- S (Cmme, no. 67), pressurized to 1 GPa: HSE06+D3 lowest optical-branch frequency at the BZ center (negative for an imaginary mode) 60.98 cm^-1
- ScSeF (C2/m, no. 12), +1.5% (001) biaxial strain: MACE-MPA-0+D3(BJ) (machine-learned potential) lowest optical-branch frequency at the BZ center (negative for an imaginary mode) 82.17 cm^-1
- Al4Ni (R-3m, no. 166): DFT-r2SCAN lowest optical-branch frequency at the BZ center (negative for an imaginary mode) 100.7 cm^-1
- zinc-blende CdS (F-43m), +4.5% shear strain between [110] and [001]: DFT-PBEsol lowest optical-branch frequency at the BZ center (negative for an imaginary mode) 231.3 cm^-1